Calculated properties

Crystal; Space group; System; Functional; Remark; Result
WMo3; Fm-3m; Fe substituting for Mo (next to 4 Mo and 4 W), 16.7% Fe; BLYP; -; "net spin moment of the cell 1.94 μB; largest spin moment on one atom 2.077 μB"
cubic Mg2FeH6 (magnesium iron hydride); Fm-3m; neutral Mg vacancy (V_Mg), 36-atom supercell; GGA-PBEsol; -; "net spin moment of the cell 2 μB; largest spin moment on one atom 0.548 μB"
rhombohedral GaS (gallium sulfide); R-3m; Mo substituting for S (Mo_S), 1 of 14 replaced; rVV10; -; "net spin moment of the cell 2 μB; largest spin moment on one atom 1.657 μB"
HfMn4Al; F-43m; neutral Hf vacancy, 24-atom cell; DFT-LDA; doubtful; net spin moment of the cell 2.31 μB